Task: estimate the HSE06 result for the Ca_{Al}-H_{i} associate in w-AlN (charge -1, spin 1/2, about Cs symmetry, nucleus: N with 4 Al at 1.90 to 1.94 Å, 2.29 Å from the atom with the most spin) (remark: this charge is never the stable one).
Answer: principal component of A(¹⁴N) with the smallest absolute value 7.09 MHz, intermediate-magnitude principal value of the ¹⁴N hyperfine tensor 7.13 MHz, ¹⁴N HFC tensor principal value of greatest magnitude 16.9 MHz and core-polarization contribution to the ¹⁴N isotropic hyperfine coupling constant -2.94 MHz